Simulation summary

SnSb2Te4 (R-3m), P atom occupying a Sb lattice site, sublattice concentration 1/8 by r²SCAN+rVV10 => substitutional energy 0.96 eV
GeS2 (I-42d), In substituting for Ge, 1 in 16 by LDA (remark: doubtful: it includes the strain energy of another functional's geometry) => substitutional energy 0.87 eV
TiAu2 (I4/mmm), Sr atom occupying a Ti lattice site, sublattice concentration 1/9 by MACE-MPA-0 (machine-learned potential) => substitutional energy 1.09 eV
Pt3Al (Pm-3m), Mn atom occupying a Pt lattice site, sublattice concentration 1/24 by PBEsol => substitutional energy -0.05 eV
YCuMnTe3 (Cmcm), Ga substituting for Mn, 1 in 6 by rVV10 => substitutional energy -0.84 eV
Ag4HgGe2S7 (Cc), Au substituting for Ag (site 2 of 4), 1 in 8 by AM05 (remark: doubtful: it includes the strain energy of another functional's geometry) => substitutional energy 0.32 eV
SrVO2H (P4/mmm), Ni atom occupying a vanadium lattice site, sublattice concentration 1/8 by HSE06 (remark: doubtful: it includes the strain energy of another functional's geometry) => substitutional energy 3.21 eV
Ni5B3 (Fmmm), Au atom occupying a Ni lattice site (4-fold site), sublattice concentration 1/20 by r2SCAN => substitutional energy 2.96 eV
In3GaAl2Sb6 (P2), Tl substituting for In (site 1 of 2), 1 in 6 by PET-OMat-S (machine-learned potential) => substitutional energy 0.52 eV
L10 NbIr, Zr atom occupying an Ir lattice site, sublattice concentration 1/16 by LDA (remark: doubtful: it includes the strain energy of another functional's geometry) => substitutional energy 1.51 eV
Ru7B3 (P63mc), Cd atom occupying a Ru lattice site (site 1 of 3), sublattice concentration 1/28 by HSE06 => substitutional energy 1.60 eV
FrRbCu2Te2 (Cm), Ag atom occupying a Cu lattice site (site 1 of 2), sublattice concentration 1/12 by PBEsol => substitutional energy 0.04 eV
Ba6O5F (C2/m), Se atom occupying an O lattice site (site 2 of 3), sublattice concentration 1/15 by PBEsol => substitutional energy 2.54 eV
ordered FeGa0.25Al0.75 (Pmmm), Co atom occupying a Fe lattice site (next to 8 Al), sublattice concentration 1/16 by SOGGA (remark: doubtful: it includes the strain energy of another functional's geometry) => substitutional energy -0.58 eV
Sc4Ir7Ge6 (Im-3m), Zn atom occupying a Ge lattice site, sublattice concentration 1/12 by r²SCAN+SOC => substitutional energy 0.94 eV
WCrFeAl (F-43m), Ga atom occupying an Al lattice site, sublattice concentration 1/8 by PET-OMat-S (machine-learned potential) => substitutional energy 0.54 eV
NaAgIn2Te4 (I-4), Pb atom occupying an Ag lattice site, sublattice concentration 1/4 by r²SCAN+rVV10+SOC (remark: doubtful: it includes the strain energy of another functional's geometry) => substitutional energy 0.98 eV
cubic Hf3N4 (I-43d), Ag substituting for Hf, 1 in 24 by r²SCAN+D3(BJ) => substitutional energy 9.39 eV
Na2AgP (Cmcm), Cd substituting for Na, 1 in 16 by PBEsol+D3(BJ) (remark: doubtful: it includes the strain energy of another functional's geometry) => substitutional energy 1.17 eV
ordered Pb2SnSe2.5Te0.5 (P3m1), Sb atom occupying a Pb lattice site (site 1 of 4), sublattice concentration 1/12 by r²SCAN+rVV10 (remark: doubtful: it includes the strain energy of another functional's geometry) => substitutional energy 1.57 eV
K2HgGeI6 (R3), Au atom occupying a Hg lattice site, sublattice concentration 1/4 by HSE06 (remark: doubtful: it includes the strain energy of another functional's geometry) => substitutional energy 1.61 eV
TiPt6Ga (P4/mmm), Au atom occupying a Pt lattice site (next to 2 Ga, 8 Pt and 2 Ti), sublattice concentration 1/24 by HSE06 => substitutional energy 0.79 eV
Ba3Zn2Sn2 (C2/m), Hg substituting for Zn, 1 in 8 by r²SCAN+SOC (remark: doubtful: it includes the strain energy of another functional's geometry) => substitutional energy -0.75 eV
Hf5BN4 (I4/m), O atom occupying a N lattice site, sublattice concentration 1/12 by PBEsol => substitutional energy -1.22 eV
CdI2-type silicon disulfide, Pb atom occupying a Si lattice site, sublattice concentration 1/9 by PET-OMat-S (machine-learned potential) (remark: doubtful: it includes the strain energy of another functional's geometry) => substitutional energy 2.72 eV
MgTiNi4 (F-43m), Co atom occupying a Ni lattice site, sublattice concentration 1/16 by PET-OMat-S (machine-learned potential) => substitutional energy 0.28 eV
HfTa2Ge2 (P4/mbm), Sb substituting for Ge, 1 in 12 by PET-MAD-S 1.6 (machine-learned potential) => substitutional energy 1.53 eV
La2Ir2Ni (C2/m), Pt substituting for Ir, 1 in 12 by PBEsol => substitutional energy -0.79 eV
Sn5Ge2Si5 (Pm), Bi atom occupying a Sn lattice site (next to 1 Ge and 3 Sn), sublattice concentration 1/10 by PBEsol => substitutional energy 0.64 eV
Pd2TlSe3 (P-3m1), Co atom occupying a Pd lattice site (6-fold site), sublattice concentration 1/12 by HSE06 (remark: doubtful: it includes the strain energy of another functional's geometry) => substitutional energy 0.33 eV
ordered Hf0.5Zr0.5S1.25Te0.75, P atom occupying a S lattice site (site 3 of 5) in a sheet, sublattice concentration 1/15 by HSE06 (remark: doubtful: it includes the strain energy of another functional's geometry) => substitutional energy 2.12 eV
L12 Pt3Ag, Ir atom occupying an Ag lattice site, sublattice concentration 1/8 by HSE06 => substitutional energy 0.28 eV